First-principles data

bare AlN(10-10), ordered monolayer of the phosphonic acid C11H25O4P (R-PO(OH)2 → RPO3H* + H*, R = 11-hydroxyundecyl, H* on a surface anion), 2.59 molecules per nm², 2 per cell
functional: r²SCAN+rVV10 on rev-vdW-DF2 geometries
remark: not checked against measurements; protons moved, so the layer isn't quite the equation's product
monolayer formation energy per molecule from the uncoated substrate and the vapor (negative values favorable): -7.80 eV

bare Re(0001), ordered monolayer of the amine C10H6F17N (R-NH2 → RNH2*, R = 1H,1H,2H,2H-perfluorodecyl), 2.54 molecules per nm², 1 per cell
functional: BEEF-vdW on rev-vdW-DF2 geometries
remark: not checked against measurements
monolayer formation energy per molecule from the uncoated substrate and the vapor (negative values favorable): -1.66 eV
substrate workfunction (WF) before SAM deposition: 5.22 eV

clean NiAl(110), ordered monolayer of the alkyne C6H10 (R-C≡CH → RCC* + ½ H2, R = butyl), surface density 4.33 molecules per nm², 1 in each cell
functional: optB88-vdW on rev-vdW-DF2 geometries
remark: not checked against measurements
monolayer formation energy per molecule from the uncoated substrate and the vapor (negative values favorable): -1.54 eV

clean Cu(100), ordered monolayer of the phosphonic acid C6H2F5O3P (R-PO(OH)2 → RPO3H* + ½ H2, R = pentafluorophenyl), surface density 3.16 molecules per nm², 2 in each cell
functional: rev-vdW-DF2
remark: not checked against measurements
monolayer formation energy per molecule from the uncoated substrate and the vapor (negative values favorable): -1.95 eV
energy change per unit area on reaction of the gas with the uncoated surface (negative if energy is released): -6.2 eV/nm²
substrate workfunction (WF) before SAM deposition: 4.81 eV